Calculated properties

HfTiVN4 [Cmc21] by WC => electronic DOS in a window of about ±0.4 eV centered on the Fermi energy 0.309 states/eV per atom
Zr₃Bi₂Ga [Cmcm] by HSEsol => electronic DOS in a window of about ±0.4 eV centered on the Fermi energy 0.570 states/eV per atom
La₆As₂SbBi₃ [C2/m], under biaxial strain of +1% in the (010) plane by DFT (PBEsol) => electronic DOS in a window of about ±0.4 eV centered on the Fermi energy 0.241 states/eV per atom, strain energy Es 2.106 meV atom⁻¹, average in-plane normal stress (+ tensile, − compressive) 1.038 GPa
MgGeSe3 [Pnma] by DFT-LDA => electronic DOS in a window of about ±0.4 eV centered on the Fermi energy 0.384 states/eV per atom
Mn₇CuO₈ [P4/mmm], using the Mg₇CuO₈ cell parameters by DFT (PBEsol) => electronic DOS in a window of about ±0.4 eV centered on the Fermi energy 0.545 states/eV per atom, spin polarization near EF 16.67 %, G_VRH 45.49 GPa, E_VRH 124.5 GPa, second-order elastic constant C11 216.9 GPa, second-order elastic constant C12 129.9 GPa
Ru3Pd3Al5Sn [Cmm2], -1% biaxial strain in the (001) plane by r2SCAN meta-GGA => electronic DOS in a window of about ±0.4 eV centered on the Fermi energy 0.242 states/eV per atom, strain energy Es 3.049 meV atom⁻¹, average in-plane normal stress (+ tensile, − compressive) -3.398 GPa
InB₅P₃As₃ [Cm], [100]–[010] shear strain: +1.5% by DFT (PBEsol) => electronic DOS in a window of about ±0.4 eV centered on the Fermi energy 0.119 states/eV per atom, strain energy Es 0.824 meV atom⁻¹, shear stress 1.218 GPa
LaCoNb₂O₇Br [P4/mmm], under biaxial strain of +0.75% in the (001) plane by r2SCAN meta-GGA => electronic DOS in a window of about ±0.4 eV centered on the Fermi energy 0.242 states/eV per atom, spin polarization near EF -95.65 %, maximum site-projected spin moment 2.639 μB, strain energy Es 0.981 meV atom⁻¹, average in-plane normal stress (+ tensile, − compressive) 1.592 GPa
HfZr2PdNi3Sb4 [Pm] by HSE06 hybrid DFT => electronic DOS in a window of about ±0.4 eV centered on the Fermi energy 0.309 states/eV per atom
In5AlP2As4 [P4mm], +1% uniaxial strain along [110] by DFT (PBEsol) => electronic DOS in a window of about ±0.4 eV centered on the Fermi energy 0.458 states/eV per atom, strain energy Es 0.797 meV atom⁻¹, σ (uniaxial, tension positive) 1.270 GPa
WCu6Al5 [Cmmm] by r2SCAN meta-GGA => electronic DOS in a window of about ±0.4 eV centered on the Fermi energy 0.350 states/eV per atom
MoWIr₆Ge₈ [R3] by DFT-LDA => electronic DOS in a window of about ±0.4 eV centered on the Fermi energy 0.488 states/eV per atom
MgVO₃ [R-3], spin-unpolarized by r2SCAN meta-GGA => electronic DOS in a window of about ±0.4 eV centered on the Fermi energy 0.778 states/eV per atom
Nb₂VPt [P4₂/mmc], spin-unpolarized by DFT (PBEsol) => electronic DOS in a window of about ±0.4 eV centered on the Fermi energy 1.172 states/eV per atom, total energy referenced to the ferromagnetically initialised calculation 1.12 meV per V atom
Fe10AlGa5 [Immm] by WC => electronic DOS in a window of about ±0.4 eV centered on the Fermi energy 0.837 states/eV per atom, spin polarization near EF -53.50 %, maximum site-projected spin moment 2.114 μB
Sn₂Re₂STe₇ [P3m1] by rVV10 => electronic DOS in a window of about ±0.4 eV centered on the Fermi energy 0.694 states/eV per atom
TaNb3Au8 [Immm] by DFT (PBEsol) => electronic DOS in a window of about ±0.4 eV centered on the Fermi energy 0.351 states/eV per atom
RuPtAl₂ [Pmmm], P4/mmm ordering, 33% unlike pairs by r2SCAN meta-GGA => electronic DOS in a window of about ±0.4 eV centered on the Fermi energy 0.216 states/eV per atom, E_rel (reference: P4/mmm ordering, 67% unlike pairs) 29.61 meV atom⁻¹
Ca₂V₃O₈ [C2/m], under biaxial strain of -1.5% in the (001) plane by DFT (PBEsol) => electronic DOS in a window of about ±0.4 eV centered on the Fermi energy 0.510 states/eV per atom, spin polarization near EF 70.59 %, maximum site-projected spin moment 0.860 μB, strain energy Es 3.827 meV atom⁻¹, average in-plane normal stress (+ tensile, − compressive) -2.432 GPa
Fe₂Ru₅Si [Pbam] by HSE06 hybrid DFT (remark: not the ground state) => electronic DOS in a window of about ±0.4 eV centered on the Fermi energy 0.520 states/eV per atom, spin polarization near EF 38.97 %, maximum site-projected spin moment 3.464 μB
Ta₂MoSi₂C₅ [P3m1], P3m1 ordering, 43% unlike pairs by DFT (PBEsol) => electronic DOS in a window of about ±0.4 eV centered on the Fermi energy 0.433 states/eV per atom
Zr₂TiCo₂Si₃ [Cmc2₁], under biaxial strain of +1% in the (001) plane by r2SCAN+SOC => electronic DOS in a window of about ±0.4 eV centered on the Fermi energy 0.740 states/eV per atom
La₃Cr₂N₆ [I4/mmm], in the ferromagnetic phase by AM05 => electronic DOS in a window of about ±0.4 eV centered on the Fermi energy 0.561 states/eV per atom, spin polarization near EF 43.73 %, maximum site-projected spin moment 0.885 μB
MnTaO₄ [P2/c] by DFT (PBEsol) => electronic DOS in a window of about ±0.4 eV centered on the Fermi energy 0.264 states/eV per atom, spin polarization near EF 98.29 %, maximum site-projected spin moment 3.572 μB